Calculated properties

compound; theory; Cl···H distance for the cleaved bond in the product [Å]; Mayer bond order (MBO) of the cleaved Cl–H bond in the product; interatomic distance R(Mo-Cl) of the newly created bond in the product [Å]; Mayer bond order of the product's new molybdenum–chlorine bond; interatomic distance R(Mo-H) of the newly created bond in the product [Å]; Mayer bond order of the product's new molybdenum–hydrogen bond
gas-phase oxidative addition MoCp(CO)(NO) + HCl → MoHCpCl(CO)(NO); ωB97X-D3(BJ); 3.85; 0.00; 2.43; 0.91; 1.68; 0.78